Calculated properties

HSE06 + SOC run on monoclinic C2 La2 N4 O1 (space group No. 15), electrons as charge carriers finished: Seebeck coefficient S at T = 900 K and doping concentration 1e+18 cm⁻³ = -735 μV K⁻¹, Seebeck coefficient S at T = 900 K and doping concentration 1e+19 cm⁻³ = -536 μV K⁻¹, Seebeck coefficient S at T = 900 K and doping concentration 1e+20 cm⁻³ = -340 μV K⁻¹, Seebeck coefficient S at T = 900 K and doping concentration 1e+21 cm⁻³ = -154 μV K⁻¹
HSE06 + SOC run on cubic perovskite RbPbF3 (space group Pm-3m), holes finished: Seebeck coefficient S at T = 900 K and doping concentration 1e+18 cm⁻³ = 498 μV K⁻¹, Seebeck coefficient S at T = 900 K and doping concentration 1e+19 cm⁻³ = 303 μV K⁻¹, Seebeck coefficient S at T = 900 K and doping concentration 1e+20 cm⁻³ = 131 μV K⁻¹